| Crystal | Symmetry | Case | Functional | Mean density of states in a window of roughly ±0.2 eV centred on E_F [states/eV per atom] |
|---|---|---|---|---|
| ZrTa3Pt2Ge4 | Cm | -0.5% uniaxial strain along [001] | HSE12+SOC | 0.269 |